First-principles data

When Rb$_3$K$_2$LiSb$_2$ (space group R-3m) is calculated with HSE06, the computed energy band gap is 1.15 eV.
When SrNi$_2$GaAl (space group I-4m2) is calculated with BLYP, the computed energy band gap is 0.00 eV.